DFT results

Formula & Space group & Case & Functional & 4th shortest Mn–O interatomic distance [angstrom] & k$_{stretch}$(Mn–O) for the 4th nearest O [eV/Å²] & 5th shortest Mn–O interatomic distance [angstrom] & k$_{stretch}$(Mn–O) for the 5th nearest O [eV/Å²] & 6th shortest Mn–O interatomic distance [angstrom] & k$_{stretch}$(Mn–O) for the 6th nearest O [eV/Å²] \\
\hline
monoclinic HfO2 & P21/c & Mn on Hf's site, charge -2, 5 unpaired electrons & DFT (PBEsol) & 2.22 & 0.9 & 2.30 & -0.4 & 2.33 & -0.2 \\